Calculated properties

- Hf2MnIn in P4/mmm, (110) surface, 8.9 Å film: DFT (LDA) density of states N(E) averaged over approximately EF ± 0.2 eV 0.880 states/eV per atom